Calculated properties

Within HSE06, V5Ge (space group Cmmm, #65) (remark: doubtful: it includes the strain energy of another functional's geometry) is found to have a ΔEf of -0.30 eV atom⁻¹.
Within GGA-PBEsol, Sc6SiTe4S (space group C2/m) is found to have a lowest q = 0 optical phonon frequency ν_opt (minus sign if imaginary) of 63.66 cm⁻¹.
Within DD-PBE0, C20H17ClN2O4 (space group P1, #1) is found to have a theoretical direct band gap of 5.444 eV.
Within GGA-PBEsol, CaMnRuGe2 (space group I-4m2, #119) (FM configuration) is found to have an average volume per atom of 17.3 Å³ per atom.